| Compound | Space group | Case | Functional | Remark | Result | experiment |
|---|---|---|---|---|---|---|
| CoCuO4 | I41md | - | DFT-HSE06 | - | density of states within about 0.4 eV of the Fermi level 0.077 states/eV per atom; spin polarisation near the Fermi level 49.04 %; largest spin moment on one atom 0.940 μB | - |
| Ni-Au-Sn compound Ni$_{3}$AuSn$_{2}$ | P6/mmm | - | r2SCAN+rVV10 | doubtful: it includes the strain energy of another functional's geometry | formation energy -0.10 eV per atom | - |
| Ta-Ru-Co-Ga compound TaRuCoGa | F-43m | -1% isotropic strain within the (111) plane | DFT-r2SCAN | - | mean in-plane stress, positive in tension -4.425 GPa | - |
| rubidium thallium indium chloride RbTlIn$_{2}$Cl$_{4}$ | P2/m | - | HSE12 | doubtful | electron effective mass 0.38 electron masses | - |
| BPH$_{5}$Br | Cmc2$_{1}$ | - | HSE12 | - | calculated smallest direct gap 6.580 eV; median energy of the optical transitions 10.50 eV | - |
| indium copper cobalt antimonide In$_{3}$Cu$_{2}$Co$_{2}$Sb$_{3}$ | P3m1 | - | HSEsol | - | volume 18.6 Å³ per atom | - |
| L12 TiPt$_{3}$ | - | - | DFT-r2SCAN | - | lattice constant a 3.921 Å; density 17.44 g/cm³; mean distance to the nearest neighbour 2.772 Å; shortest distance from Ti to its first shell of neighbours 2.772 Å; longest distance from Ti to its first shell of neighbours 2.772 Å | a = 3.898 Å (L1_2, 298 K) |
| strontium scandium zirconium oxide Sr$_{3}$Sc$_{2}$ZrO$_{9}$ | P-3m1 | using the Ba$_{3}$Sc$_{2}$ZrO$_{9}$ cell parameters | DFT-PBEsol | - | density of states within about 0.4 eV of the Fermi level 0.747 states/eV per atom | - |
| cadmium tin arsenide CdSnAs$_{2}$ | Ama2 | +1.5% isotropic strain within the (001) plane | DFT-r2SCAN | - | longest distance from Sn to its first shell of neighbours 2.738 Å; strain normal to the (001) plane -1.837 % | - |
| Mn-Fe-Pt-Ni compound MnFe$_{8}$Pt$_{2}$Ni | Pmm2 | - | DFT-PBEsol | doubtful | magnetic moment 1.28 μB per atom | - |
| cobalt iridium hafnium silicide CoIrHf$_{3}$Si$_{4}$ | Cm | - | PET-OMat-S (machine-learned potential) | without LO-TO splitting | highest zone-center phonon 472 cm⁻¹ | - |
| C6H16O14 | P-1 | - | rVV10 | - | electron effective mass 0.67 electron masses | - |